First-principles data

Formula, Space group, System, Method, Energy relative to the unstrained structure [meV/atom], "Uniaxial stress (+ tensile, − compressive) [GPa]"
MoSr3O6, #12, -0.75% uniaxial strain along [010], PBEsol, 0.349, -0.902